Computed values

PBE predicts that In₂PAs [P3m1] (P3m1 configuration, 33% heteroatomic pairs) (remark: doubtful: it includes the strain energy of another functional's geometry) has an E − E(P3m1 order, 17% unlike pairs) of 0.525 meV per atom.

PBE predicts that Ga2AlN3 [P63mc] (remark: doubtful: it includes the strain energy of another functional's geometry) has an E − E(P3m1 order, 17% unlike pairs) of 0.982 meV per atom.

PBEsol gives GaAlN₂ [P3m1] (P3m1 configuration, 33% heteroatomic pairs) an E − E(P3m1 order, 17% unlike pairs) of 1.068 meV per atom.

SCAN gives GaAlAs2 [P3m1] (P3m1 order with 33% unlike pairs) (remark: doubtful: it includes the strain energy of another functional's geometry) an E − E(P3m1 order, 17% unlike pairs) of 0.951 meV per atom.

PBE predicts that GaAl₂N₃ [P6₃mc] (remark: doubtful: it includes the strain energy of another functional's geometry) has an E − E(P3m1 order, 17% unlike pairs) of 0.915 meV per atom.

rSCAN gives SnSiGe₂ [P3m1] (P3m1 configuration, 33% heteroatomic pairs) (remark: doubtful: it includes the strain energy of another functional's geometry) an E − E(P3m1 order, 17% unlike pairs) of 0.298 meV per atom.

HSE06 predicts that MgZnO₂ [P3m1] (P3m1 configuration, 33% heteroatomic pairs) (remark: doubtful: it includes the strain energy of another functional's geometry) has an E − E(P3m1 order, 17% unlike pairs) of -2.164 meV per atom.